Calculated properties

Compound & System & Theory & Result \\
\hline
GaAs(110) clean surface & reaction Zn(CH3)2(g) → ZnCH3* + CH3* (dissociative adsorption; ZnCH3 goes to the As atom and CH3 to the Ga atom) at two bonded surface atoms (bare Ga and bare As), lateral cell area of 1.35 nm² & r²SCAN+rVV10 & Bader net atomic charge on the reacting As atom, transition state -0.77 e; Bader net atomic charge on the reacting Ga atom, transition state 0.79 e; Bader net atomic charge on the reacting Zn atom, transition state 0.83 e; Bader net atomic charge on the reacting C atom, transition state -0.53 e \\
clean AlAs(110) & reaction Al(CH3)3(g) → Al(CH3)2* + CH3* (dissociative adsorption; Al(CH3)2 goes to the As atom and CH3 to the Al atom) at two bonded surface atoms (bare Al and bare As), 1.36 nm² cell & r²SCAN+rVV10 & Bader net atomic charge on the reacting As atom, transition state -2.16 e; Bader net atomic charge on the reacting C atom, transition state -0.77 e \\